DFT results

H2 adsorbed on β-Si3N4(0001) with 6.0 OH and 6.0 NH per nm², carrying the product of O-H* + Ru(acac)2(CO)2 → O-Ru(acac)(CO)2* + Hacac (1.50 nm² cell, gas at 10 Pa) was studied in transition-state theory on HSE06-D3(BJ)//r²SCAN+rVV10 (remark: not checked against measurements; the precursor's own reaction is doubtful; the slab has a lower form), where its log10(equilibrium coverage) of the molecularly adsorbed species at 250 °C, as a fraction of sites and with reactions neglected equals -6.6.
H2O adsorbed on a full inhibitor layer of butanoic acid (bound by nPrCOOH + OH* → C4H7O2* + H2O; 5.0 per nm²) on a-HfO2 (6.7 OH/nm²) (1.19 nm² cell) was studied in r²SCAN+rVV10 (remark: one patch of a glass that a learned potential made), where its shortest O–Hf distance between the molecule and the surface (O in the molecule, Hf in the surface) equals 2.37 Å, its shortest H–O distance between the molecule and the surface (H in the molecule, O in the surface) equals 1.83 Å and its net molecular charge in the adsorbed state (Bader partitioning) equals 0.01 e.
The reaction O-H* + MoCl5 → O-MoCl4* + HCl at a full inhibitor layer of butanethiol (bound by BuSH + OH* → C4H9S* + H2O; 5.8 per nm²), less one molecule per cell, on hydroxylated (0001) surface of hexagonal La2O3 with 10.0 OH groups per nm² (1.20 nm² cell) was studied in r²SCAN+rVV10 (remark: not checked against measurements; the slab has a lower form; the surface has many forms, and lower ones may exist), where its energy of the separated products relative to the separated reactants equals -0.43 eV.
The reaction F* + Hf(NEtMe)4 → NEtMe* + HfF(NEtMe)3 (Hf(NEtMe)4 = tetrakis(ethylmethylamido)hafnium) on amorphous Al2O3 slab terminated by 7.2 F per nm² (2.22 nm² cell) was studied in r²SCAN+rVV10 (remark: this method missed its lab check on barriers; a lower path may exist; includes a rearrangement of the surface; one patch of a glass that a learned potential made; the saddle may be that of another motion; the slab has a lower form), where its activation barrier from the adsorbed state equals 2.74 eV.
MoCl5 adsorbed on a full inhibitor layer of (dimethylamino)dimethyl(octyl)silane (bound by SiMe2(nOct)(NMe2) + H* → SiC10H23* + C2H7N; 2.8 per nm²) on a-SiO2 (4.1 OH/nm²) (1.45 nm² cell) was studied in optB88-vdW//r²SCAN+rVV10 (remark: not checked against measurements; one patch of a glass that a learned potential made; the slab has a lower form), where its molecular adsorption energy (negative if bound) equals -1.14 eV.
Bis(cyclopentadienyl)dihydridomolybdenum adsorbed on a full inhibitor layer of aniline (bound by aniline → C6H6N* + ½ H2; 2.7 per nm²) on clean W(110) (1.48 nm² cell) was studied in optB88-vdW//r²SCAN+rVV10 (remark: not checked against measurements), where its molecular adsorption energy (negative if bound) equals -1.00 eV.
Bis(cyclopentadienyl)ruthenium adsorbed on a full inhibitor layer of ethanol (bound by EtOH → C2H5O* + ½ H2; 5.7 per nm²) on clean Ru(0001) (1.57 nm² cell) was studied in transition-state theory on optB88-vdW//r²SCAN+rVV10 (remark: not checked against measurements; with estimated vibrations), where its E_a(molecular desorption, 250 °C) in the Arrhenius rate law equals 0.54 eV, its log10 of the rate coefficient for molecular desorption in s⁻¹ at 150 °C equals 9.9, its log10 of the rate coefficient for molecular desorption in s⁻¹ at 250 °C equals 11.1 and its log10 of the rate coefficient for molecular desorption in s⁻¹ at 350 °C equals 11.9.
Within transition-state theory on optB88-vdW//r²SCAN+rVV10, the reaction MoCl5 → MoCl4* + Cl* at a full inhibitor layer of phenylphosphonic acid (bound by PhPO3H2 → PC6H6O3* + ½ H2; 4.5 per nm²) on bare TiN(100) surface (1.78 nm² cell, gas at 10 Pa) (remark: not checked against measurements; a product has no bond to the surface, and might desorb; each molecule is taken to wait as the bound ion; from a constrained structure, not a true saddle; the top may be a constrained point on the way into the layer; with estimated vibrations) is found to have a log10 of the backward rate constant (s⁻¹) at 400 °C of 1.4.
H2O adsorbed on a full inhibitor layer of ethanol (bound by EtOH + OH* → C2H5O* + H2O; 5.7 per nm²) on wurtzite CoO(0001) with 5.7 bridging OH per nm² (a model of cobalt's native oxide) (1.40 nm² cell) was studied in optB88-vdW//r²SCAN+rVV10 (remark: r2SCAN+rVV10 missed its lab check on layers' densities and losses; includes a rearrangement of the surface; the reference surface relaxed to a lower form; this method nearly closes the oxide's gap), where its molecular adsorption energy (negative if bound) equals -0.80 eV.
Within transition-state theory on rev-vdW-DF2//r²SCAN+rVV10, the reaction O-H* + Ru(EtCp)(NC4H4) → O-Ru(EtCp)* + pyrrole (Ru(EtCp)(NC4H4) = (ethylcyclopentadienyl)(pyrrolyl)ruthenium) on a-TiO2 (4.1 OH/nm²) (1.46 nm² cell, gas at 10 Pa) (remark: this method missed its lab check on sticking probabilities; one patch of a glass that a learned potential made) is found to have a log10 of the reaction probability at 250 °C of -1.0.
Within transition-state theory on ωB97M-V//r²SCAN+rVV10, the reaction Si-H* + Hf(NEtMe)4 → Si-Hf(NEtMe)3* + HNEtMe (Hf(NEtMe)4 = tetrakis(ethylmethylamido)hafnium) on 4H-SiC(0001) slab with every top-layer silicon atom terminated by one hydrogen atom (1.56 nm² cell, gas at 10 Pa) (remark: not checked against measurements; on the hexagonally stacked one of this polytype's two terraces) is found to have an Arrhenius-form activation energy for release of the gaseous product from the surface at 250 °C of 0.42 eV and a base-10 logarithm of the product desorption rate constant in s⁻¹ at 250 °C of 11.9.
Within transition-state theory on optB88-vdW//r²SCAN+rVV10, the reaction C6H5S* + H2O → PhSH + OH* at a full inhibitor layer of benzenethiol (bound by PhSH → C6H5S* + ½ H2; 5.4 per nm²) on clean Cu(111) (1.48 nm² cell, gas at 10 Pa) (remark: r2SCAN+rVV10 missed its lab check on layers' densities and losses; includes a rearrangement of the surface; the loss may only thin the layer) is found to have a log10 of the net rate per site in s⁻¹ at 150 °C, for this reaction in the absence of competing ones of -5.9, a log10 of the net rate per site in s⁻¹ at 250 °C, for this reaction in the absence of competing ones of -4.5, a log10 of the net rate per site in s⁻¹ at 350 °C, for this reaction in the absence of competing ones of -3.5 and a log10 of the net rate per site in s⁻¹ at 450 °C, for this reaction in the absence of competing ones of -2.8.
Within transition-state theory on HSE06-D3(BJ)//r²SCAN+rVV10, the reaction C4H10O3P* + H2O → BuPO3H2 + OH* at a full inhibitor layer of butylphosphonic acid (bound by BuPO3H2 + H* → PC4H10O3* + H2; 5.1 per nm²) on Si(100)-2×1:H, with a single H on every dimer atom (1.18 nm² cell, gas at 10 Pa) (remark: r2SCAN+rVV10 missed its lab check on layers' densities and losses) is found to have an Arrhenius E_a of the reaction from the adsorbed state at 250 °C of 1.03 eV, a log10 of the surface reaction rate constant relative to the adsorbed state, k in s⁻¹, T = 250 °C of 2.0, a log10 of the backward rate constant (s⁻¹) at 250 °C of -0.2, an Arrhenius-form activation energy for release of the gaseous product from the surface at 250 °C of 1.24 eV, a base-10 logarithm of the product desorption rate constant in s⁻¹ at 250 °C of 8.9 and a log10 of the reaction probability at 250 °C of -11.9.
The reaction Ru(EtCp)2 → C14H17Ru* + H* (by C-H scission, and then H2O leaves to the gas; Ru(EtCp)2 = bis(ethylcyclopentadienyl)ruthenium) at a full inhibitor layer of (dimethylamino)trimethylsilane (bound by SiMe3(NMe2) + H* → SiC3H9* + C2H7N; 2.7 per nm²) on amorphous MoO3 surface bearing 4.1 OH groups per square nanometer, a model of the native oxide on Mo metal (1.46 nm² cell, gas at 10 Pa) was studied in transition-state theory on rev-vdW-DF2//r²SCAN+rVV10 (remark: not checked against measurements; from a constrained structure, not a true saddle; its electronic state is in doubt; one patch of a glass that a learned potential made; with estimated vibrations), where its log10 of the net rate per site in s⁻¹ at 150 °C, for this reaction in the absence of competing ones equals -15.1, its log10 of the net rate per site in s⁻¹ at 250 °C, for this reaction in the absence of competing ones equals -12.4 and its log10 of the net rate per site in s⁻¹ at 350 °C, for this reaction in the absence of competing ones equals -10.5.
Within transition-state theory on r²SCAN+rVV10, the reaction Hf(NMe2)4 → Hf(NMe2)3* + NMe2* (Hf(NMe2)4 = tetrakis(dimethylamido)hafnium) at a full inhibitor layer of butanethiol (bound by BuSH → C4H9S* + ½ H2; 6.5 per nm²), less one molecule per cell, on bare NiAl(110) surface (0.92 nm² cell, gas at 10 Pa) (remark: not checked against measurements; a lower path may exist; a surface atom is drawn up, over an unknown barrier; an inhibitor lifts off the surface, over an unknown barrier; an unconfirmed saddle; includes a rearrangement of the surface; the inhibitors move aside, over an unknown barrier; the reference layer relaxed to a lower form; with estimated vibrations) is found to have an Arrhenius E_a of the reaction from the adsorbed state at 250 °C of 2.68 eV, a log₁₀ of the Arrhenius prefactor for the surface reaction starting from the adsorbed state, in s⁻¹, at 250 °C of 8.5, a log10 of the surface reaction rate constant relative to the adsorbed state, k in s⁻¹, T = 250 °C of -17.3 and a log10 of the one-way (forward) rate per site in s⁻¹ at 250 °C, with no reverse reaction of -25.2.
Tetrakis(dimethylamido)hafnium adsorbed on a full inhibitor layer of butanethiol (bound by BuSH → C4H9S* + ½ H2; 5.0 per nm²), less one molecule per cell, on Mo(110), with half a layer of O in threefold hollows (2×1) (1.82 nm² cell) was studied in r²SCAN+rVV10 (remark: not checked against measurements; the reference layer relaxed to a lower form), where its molecular adsorption energy (negative if bound) equals -0.72 eV.
Within transition-state theory on r²SCAN+rVV10, the reaction MoOF3* + H2 → MoHOF2* + HF on amorphous Ta2O5 with 4.7 OH nm⁻² after the reaction O-H* + MoOF4 → O-MoOF3* + HF (1.27 nm² cell, gas at 10 Pa) (remark: not checked against measurements; an unconfirmed saddle; one patch of a glass that a learned potential made; the precursor's own reaction is doubtful; the slab has a lower form; with estimated vibrations) is found to have an Arrhenius E_a of the reaction from the adsorbed state at 250 °C of 1.24 eV, a log₁₀ of the Arrhenius prefactor for the surface reaction starting from the adsorbed state, in s⁻¹, at 250 °C of 11.1, a log10 of the surface reaction rate constant relative to the adsorbed state, k in s⁻¹, T = 250 °C of -0.9 and a log10 of the reaction probability at 250 °C of -15.3.
Within transition-state theory on rev-vdW-DF2//r²SCAN+rVV10, the reaction Hf(NMe2)4 → C8H23HfN4* + H* (by C-H scission; Hf(NMe2)4 = tetrakis(dimethylamido)hafnium) on bare RuO2(110) surface (1.18 nm² cell, gas at 10 Pa) (remark: this method missed its lab check on sticking probabilities; its electronic state is in doubt; r2SCAN+rVV10's magnetism here may be an artefact; with estimated vibrations) is found to have a log10 of the surface reaction rate constant relative to the adsorbed state, k in s⁻¹, T = 250 °C of 12.5.